DFT results

Within PBEsol with the coupling to phonons, NaCl-type zirconium monophosphide is found to have a γ of 3.51 mJ/(mol K²).